At the HSE06 hybrid DFT level, AlGa2InO6 in Pna21, #33 shows a theoretical Eg^dir of 4.23 eV.
According to HSE06 hybrid DFT, O12P2SeZr2 in Pc, #7 has a theoretical Eg^dir of 5.49 eV.